Computed values

With LDA on r²SCAN+rVV10 geometries, we obtain for a ferroelectric o-phase (Pca21) Hf0.5Zr0.5O2 (001) layer between two grounded Ti-terminated TiN (111) contacts (8 cation planes thick, ordered alloy, rock-salt TiN strained to fit the film, abrupt single-domain model, polarization counted from cubic fluorite, with Sc in place of all the outermost cations and 1/2 O removed for each outermost cation at its top interface, polarized toward the top interface) (remark: the same calculation in HSE06 missed its lab check; a band edge may be pinned at the Fermi level; electrons in the film probably pin an interface's barrier; the film became distorted at an interface) an electron barrier (interface that the polarization points away from) of 0.66 eV, an electron barrier (interface that the polarization points toward) of 0.29 eV, a hole barrier (interface that the polarization points away from) of 3.31 eV and a hole barrier (interface that the polarization points toward) of 3.68 eV.
With PBEsol on r²SCAN+rVV10 geometries, we obtain for (001)-oriented polar orthorhombic Hf0.5Zr0.5O2 (space group Pca2_1) between short-circuited (110)-oriented molybdenum electrodes (8 cation planes thick, ordered alloy, bcc Mo strained to fit the film, single domain, polarization counted from cubic fluorite, with Sn in place of all the outermost cations at its top interface, polarized toward the top interface) (remark: the same calculation in HSE06 missed its lab check; an interface reacted) an electron barrier (interface that the polarization points away from) of 1.37 eV, an electron barrier (interface that the polarization points toward) of 1.54 eV, a hole barrier (interface that the polarization points away from) of 2.70 eV and a hole barrier (interface that the polarization points toward) of 2.52 eV.